Simulation summary

crystal, space group, functional, result
TaTi3C2, No. 164, GAM, electronic DOS in a window of about ±0.4 eV centered on the Fermi energy 0.789 states/eV per atom; energy relative to the composition-weighted average of Ti2C and Ta2C in their P-3m1 forms 18.62 meV atom⁻¹
Sc4Ti4SiGe3, No. 107, LDA, electronic DOS in a window of about ±0.4 eV centered on the Fermi energy 0.924 states/eV per atom